Computed values

We ran vdW-DF-C09 on cadmium at the sodium position (Cd_Na) in N₃NaSi₂ [Cmc2₁, no. 36] (16.7% Cd substitution) (remark: doubtful: the moment doesn't fit the electron count, so bands are partly filled on this k-mesh) and found that its net spin magnetization integrated over the cell is 0.614 μB and its largest local magnetic moment (spin contribution) is 0.258 μB.
We ran optB88-vdW on arsenic at the sulfur position (As_S) (next to 2 Nb and 1 W) in NbS₈VW₂ [Pmm2, no. 25] (6.25% As substitution) (remark: doubtful) and found that its net spin magnetization integrated over the cell is 0.005 μB and its largest local magnetic moment (spin contribution) is 0.000 μB.
When a neutral Y interstitial in YScSiO5 [C2] (32-atom cell) is calculated with vdW-DF2, the net spin magnetization integrated over the cell is 1 μB and the largest local magnetic moment (spin contribution) is 0.535 μB.
When a neutral phosphorus vacancy defect (v_P) (site 3 of 7) in Al₆GaP₇ [Cm, no. 8] (42-site supercell) is calculated with DFT (PBEsol) (remark: doubtful: the moment doesn't fit the electron count, so bands are partly filled on this k-mesh), the net spin magnetization integrated over the cell is 0.868 μB and the largest local magnetic moment (spin contribution) is 0.061 μB.